DFT results

Compound & Symmetry & Case & Functional & Remark & Result \\
\hline
PtAl2 & Fm-3m & Ag on Pt's site & RPBE on r2SCAN geometries & not checked against measurements & heat of solution of silver (references: bulk Ag and bulk Pt) 2.58 eV \\
a shorted capacitor of tetragonal (P4mm) PbTiO3 (001) between Au(001) electrodes & - & 17 cation planes thick, ending in PbO, fcc Au strained to fit the film, abrupt single-domain model, at the interface that the polarization points toward & r2SCAN+rVV10 & not checked against measurements; the electrode is strained by up to 5.7% & N$_{contacts}$/A for Pb(film)–Au(electrode) 6.6 per nm²; closest Pb(film)···Au(electrode) contact 2.81 angstrom; average Pb(film)–Au(electrode) contact distance 2.81 angstrom \\
pre-reaction complex of the gas-phase protolysis PtCl2(CO)2 + CH3SH → Pt(CH3S)Cl(CO)2 + HCl & - & spin multiplicity 1 & ωB97X-D3(BJ) & - & Pt–Cl distance (bond broken in the reaction) 2.30 angstrom; Mayer bond order of the Pt–Cl bond broken in the reaction 0.77; H–S distance (bond broken in the reaction) 1.34 angstrom; Mayer bond order of the H–S bond broken in the reaction 0.96; platinum–sulfur distance for the bond that the reaction forms 3.24 angstrom; Mayer bond order for the platinum–sulfur bond established in the course of the reaction 0.15 \\
•N≡Ga2Al dangling bond with an added F, near the interface of Si$_{3}$N$_{4}$ on polar-face Al$_{0.25}$Ga$_{0.75}$N & - & 1.1 Å into the Al0.25Ga0.75N from interface 2, the N face, (000-1), of Al0.25Ga0.75N against Si3N4 & DFT-HSE06 & one site in one model; shallow levels aren't counted; a lower structure may be missing; the passivant doesn't stay bonded at the defect; the defect moves or rebonds away from this site; a nearby site is lower; a lower state of another sort isn't counted; its depth differs with its charge & most stable defect charge state with the Fermi energy at the valence-band maximum of Al$_{0.25}$Ga$_{0.75}$N 0.00 e; q (E$_{F}$ at Al$_{0.25}$Ga$_{0.75}$N CBM) -2 e \\
a-HfO$_{2}$ on monolayer WS$_{2}$ & - & W atom (bonded to 5 S at 2.37 to 2.40 Å; 2.3 Å from the defect's centre; 3.0 Å into the monolayer WS2 from the other interface) at an S vacancy (charge 0; 1.5 Å into the monolayer WS2 from the interface) in a stack & PBEsol ΔSCF on HSE06+D3(BJ) geometries & atoms' shifts narrowly missed their lab check; one small model of the interface & tungsten 4f binding-energy shift relative to the mean line inside defect-free monolayer WS$_{2}$ -0.12 eV; initial-state part of the W 4f shift (relative to the mean line inside the monolayer WS2 without the defect) -0.06 eV; final-state (screening) part of the W 4f shift (relative to the mean line inside the monolayer WS2 without the defect) -0.06 eV \\
β-Si$_{3}$N$_{4}$ (0001) surface without adsorbates & - & Cl atom (bonded to Si of the surface; one of 2 alike) of reacted Si2Cl6 (split into Cl4Si2 (on N and Si) and 2 × Cl (on Si)), coverage 0.67 per nm² & r2SCAN+rVV10 & the surface is metastable, as it has a lower form; other products may be lower & Cl(adsorbate)-Si(surface) bond distance 2.02 angstrom; height relative to the topmost heavy atom of the surface before adsorption 1.6 angstrom \\
bare Rh(111) & - & ordered monolayer of the carboxylic acid C13H10O2 (R-COOH → RCOO* + ½ H2, R = biphenyl-4-yl) & optB88-vdW on rev-vdW-DF2 geometries & not checked against measurements; a small difference, which magnifies errors & reaction energy per additional molecule as coverage goes from 3.22 to 4.02 nm⁻² (negative if favourable) -2.4 eV; reaction energy per additional molecule as coverage goes from 4.02 to 4.60 nm⁻² (negative if favourable) -2.2 eV \\
amorphous phase of In-Ga-Zn-O with 3:1:1 cation stoichiometry & - & O atom (bonded to 3 In and 1 Zn at 2.02 to 2.35 Å), defect-free, quenched sample 6 & HSE06 on r2SCAN geometries & such values missed their lab check; a learned potential made the glass & ¹⁷O C_Q 1.95 MHz \\
bilayer of GaSe-type Ga2SSe (S-Ga-Ga-Se from the bottom) in AbbA CbbC stacking & - & sites lettered from the bottom, anions in capitals & rev-vdW-DF2 with spin-orbit coupling & not checked against measurements & VBM relative to the vacuum level above (at 0.17 of the way from Γ to K) -5.600 eV; projected weight of the highest-energy valence band state on layer 1 from the bottom 66 %; projected weight of the highest-energy valence band state on layer 2 from the bottom 34 %; CBM at Γ vs. vacuum (top surface) -4.057 eV; CBM weight on layer 1 from the bottom 24 %; CBM weight on layer 2 from the bottom 76 % \\
α-cristobalite SiO2(101) with 4.9 single silanols per nm² & - & band of the antisymmetric C-H stretch of CH3 bonded to N (the lower in wavenumber of 2 such; 2 modes per cell) at the reacting site after the step Al-O-H* + Hf(NMe2)4 → Al-O-Hf(NMe2)3* + HNMe2 (earlier: AlMe3 monomer binds at O-H and loses Me as CH4, then H2O replaces the grafted group's Me with OH, releasing CH4 (twice)), 1.6 nm² cell & r2SCAN+rVV10 & not checked against measurements; the product may have lower forms & out-of-plane IR intensity per cell 6.9 km/mol \\
TiN (titanium nitride) & Fm-3m & ordered substitutional alloy with S occupying 1/8 of the N sites, neutral Ti8N7S cell of symmetry Fm-3m, in tension along [100], other stresses relaxed & DFT-r2SCAN & - & σ$_{true}$ (tension, ε = 1%) 4.88 GPa; σ$_{true}$ (tension, ε = 2.5%) 11.2 GPa; σ$_{true}$ (tension, ε = 5%) 19.5 GPa; σ$_{true}$ (tension, ε = 7.5%) 25.3 GPa; σ$_{true}$ (tension, ε = 10%) 28.3 GPa; σ$_{true}$ (tension, ε = 12.5%) 29.2 GPa \\
free-standing wurtzite (P6_3mc) AlN(0001) slab with 6 cation layers & - & 2×2 cell, with 1 × (OH⁻ added on the positive face and H⁺ added on the negative face) per 33 Å² cell & PBEsol on r2SCAN+rVV10 geometries & not checked against measurements; unsure, as the film's gap is nearly or fully closed in r2SCAN+rVV10; includes the effect of the field from its faces' net charge; it may have no barrier to the lower form; only metastable & slab energy in excess of the bulk crystal and free H$_{2}$O at 0 K, divided by the total area of both surfaces 2.225 J/m^2; ΔE vs. bulk WZ (P63mc) + free H$_{2}$O at 0 K 385.7 meV per cation \\
monoclinic ZrO$_{2}$ & P2$_{1}$/c & (N$_{O}$–Ta$_{Zr}$) defect complex, charge +1, spin 1/2, on the O site with 3 Zr at a mean 2.09 Å, about C1 symmetry & DD-PBE0 on HSE06 geometries & this charge is never the stable one & summed spin population Σρ(N) 0.83 electrons; summed spin population Σρ(O) 0.19 electrons; summed spin population Σρ(Ta) -0.01 electrons; summed spin population Σρ(Zr) 0.00 electrons \\
third transition state in the aqueous cleavage of the Si-O bond of Si(OH)2-O in the ring Si(OH)2O(SiH2O)4 (a cluster model of SiO2) by H3PO4 with H3O⁺ & - & 3 further explicit waters, etchant at 1 mol/L, its parts already together, associative path; at this point: Si-O breaks & B3LYP-D4/C-PCM & the vibrations don't confirm a saddle & Si–O distance to the leaving group 2.536 angstrom; magnitude of the unstable-mode frequency 24 1/cm \\
Ge-substituted BP (F-43m, P-site dopant fraction 3.12%, dopant concentration 1.3×10²¹ cm⁻³) & - & periodic array of neutral dopants, at the undoped r2SCAN lattice & DFT-r2SCAN & not checked against measurements & change in the Fermi level's distance below the VBM on including SOC (rigid bands of the undoped host holding as many holes) 0.014 eV \\
amorphous phase of In-Ga-Zn-O with 1:4:1 cation stoichiometry & - & O atom (bonded to 1 In and 2 Ga; 3.70 Å from the defect) at interstitial H (charge -1; as a hydroxyl; nearest metals Ga at 2.5 Å, Ga at 2.6 Å, In at 2.8 Å, Ga at 2.8 Å and Ga at 3.6 Å) & DFT-r2SCAN & such values missed their lab check; a learned potential made the glass; metals trap two of the electrons, and in HSE06 such forms are almost never as stable as charge +1 & ¹⁷O C_Q 3.46 MHz; quadrupolar asymmetry parameter η$_{Q}$ 0.42 \\